DFT results

* Na2BaSiSe4 (I-42m), (100) surface, 3.7 Å film: r²SCAN surface energy 0.39 J/m²
* Al2InP3 (Cc, no. 9), (010) face, 5.9 Å thin film: GGA-PBEsol surface energy 0.91 J/m²
* Zn4AgPd5 (P4/mmm, no. 123), (101) face, 11.4 Å thin film: r²SCAN surface energy 1.64 J/m²
* CaBa5 (Amm2, no. 38), (010) face, 4.3 Å thin film: GGA-PBEsol (remark: doubtful: the cells may differ in a second way, such as a distortion that only some of them made, so their differences needn't come from the stated change) surface energy 0.41 J/m²
* Ni2PdPtFe2 (P4/mmm, no. 123), (110) face, 5.6 Å thin film: EAM (force field) surface energy 2.02 J/m²
* CuRh5Y6 (Cmmm, no. 65), (010) face, 21.5 Å thin film: HISS (remark: doubtful: it includes the strain energy of another functional's geometry) surface energy 1.33 J/m²
* Al3NiSc3Si2 (P-62m, no. 189), (10-10) face, 11.3 Å thin film: vdW-DF2 (remark: doubtful: it includes the strain energy of another functional's geometry) surface energy 1.03 J/m²
* Tl3SeF (P21/m, no. 11), (010) face, 6.3 Å thin film: PET-MAD-S 1.6 (machine-learned potential) surface energy 0.23 J/m²
* YNbO4 (P2/c), (010) surface, 10.8 Å film: r²SCAN surface energy 1.45 J/m²
* Ca2CuF8 (C2/m), (100) surface, 13.3 Å film: PBEsol+D3(BJ) (remark: doubtful: it includes the strain energy of another functional's geometry) surface energy 0.70 J/m²
* Mg5VO6 (C2/m), (010) surface, 13.4 Å film: MACE-MPA-0 (machine-learned potential) surface energy 1.47 J/m²
* Ni2RhFe (I4/mmm, no. 139), (100) face, 8.9 Å thin film: LDA (remark: doubtful: it includes the strain energy of another functional's geometry) surface energy 2.82 J/m²
* Sr5N2Se2 (C2/m, no. 12), (100) face, 11.5 Å thin film: HSE surface energy 0.37 J/m²
* Hf2Ge (I4/mcm, no. 140), (101) face, 10.2 Å thin film: r²SCAN surface energy 2.14 J/m²
* MoTa (C2/m, no. 12), (100) face, 4.0 Å thin film: EAM (force field) surface energy 2.62 J/m²
* In2Al3P2As3 (C2), (100) surface, 4.5 Å film: r2SCAN+SOC (remark: doubtful: it includes the strain energy of another functional's geometry) surface energy 1.22 J/m²
* Bi2GaHf6 (P-62m, no. 189), (10-10) face, 6.6 Å thin film: GGA-PBEsol surface energy 1.48 J/m²
* La2SbTe3 (P4/nmm), (100) surface, 8.8 Å film: LDA (remark: doubtful: it includes the strain energy of another functional's geometry) surface energy 0.76 J/m²
* AgPt2B (P21/m, no. 11), (110) face, 12.5 Å thin film: PET-OMat-S (machine-learned potential) surface energy 1.23 J/m²
* Ti2HfSiO8 (Cmm2, no. 35), (100) face, 9.6 Å thin film: LDA (remark: doubtful: it includes the strain energy of another functional's geometry) surface energy 1.15 J/m²
* LaAu2GaSi (P4/nmm), (100) surface, 4.3 Å film: HISS (remark: doubtful: it includes the strain energy of another functional's geometry) surface energy 1.24 J/m²
* LaPtGa3 (I4mm), (100) surface, 10.8 Å film: GGA-PBEsol surface energy 1.27 J/m²
* Hg4CdSTe4 (Imm2, no. 44), (100) face, 9.0 Å thin film: PET-OMat-S+D3(BJ) (machine-learned potential) surface energy 0.28 J/m²
* BiPd8Pt2 (C2/m, no. 12), (100) face, 13.8 Å thin film: HSEsol (remark: doubtful: it includes the strain energy of another functional's geometry) surface energy 2.13 J/m²